First-principles data

[r2SCAN+D3(BJ)] VMgI4 (P2/m), two-dimensional crystal, layer count 1: ionization potential (IP) = 5.34 eV
[PET-OMat-S (machine-learned potential)] CuHg3Co4S8 (R-3m): elastic tensor component C44 = 10.10 GPa, frequency of the highest optical mode at Γ in the computed cell = 371.1 cm^-1, Voigt-Reuss-Hill Poisson ratio ν_VRH = 0.357, polycrystalline longitudinal elastic wave velocity v_l = 4.011 km/s, polycrystalline shear wave velocity = 1.889 km/s, elastic-constant Debye temperature T_D = 241.3 K
[HSE06] HgZnTe2 (P2), Cd substituting for Zn (site 2 of 2), 1 in 6: calculated max. energy gap near E_F = 0.898 eV, calculated HOMO-LUMO energy gap ΔE_HL = 0.898 eV
[HSE06] Y8SbTe4Se3 (R-3m): near-Fermi-level density of states (DOS, window half-width ≈ 0.4 eV) = 0.372 states/eV per atom